Crystal & Symmetry & Case & Theory & Result \\
\hline
anatase TiO2 & I41/amd & +3% biaxial strain in the (001) plane & r²SCAN & elastic strain energy 19.32 meV per atom; average of the two in-plane principal stresses (tension taken as positive) 9.101 GPa \\
SbAs7 & Pm & (100)-plane biaxial strain: +0.5% & PBE+D3(BJ) & elastic strain energy 0.276 meV per atom; average of the two in-plane principal stresses (tension taken as positive) 0.393 GPa \\
TiWO5 & I4mm & - & GGA-PBE & calculated smallest valence-to-conduction band gap at the same k-point 0.653 eV \\
Ta4Ti2C3N3 & P-62m & - & GGA-PBEsol & formation enthalpy -0.83 eV per atom \\